- FrAu2CuSe2 in C2/m, on the lattice of FrAu2CuS2: DFT-PBEsol εs 9
- c-boron nitride, +2.4% (110) biaxial strain, out-of-plane dimension fixed: PET-MAD-S 1.6 (machine-learned potential) strain energy Es 20.23 meV/atom, average in-plane stress (σxx + σyy)/2 (tensile > 0) 21.74 GPa